DFT results

We ran DFT-PBEsol on polar orthorhombic (Pca21) HfO2 with La on 12.5% of the cation sites and compensating vacancies on 3.12% of the O sites, with the dopants filling adjacent cation planes in turn, normal to the polar phase's b axis (stress-free, Hf28La4O62 cell, single domain, axis 1 the long one and 3 along the polarization as counted from fluorite) (remark: not checked against measurements) and found that its elastic constant C11 is 322 GPa, its elastic constant C22 is 343 GPa, its elastic constant C33 is 349 GPa, its elastic constant C23 is 121 GPa, its elastic constant C13 is 111 GPa and its elastic constant C12 is 133 GPa.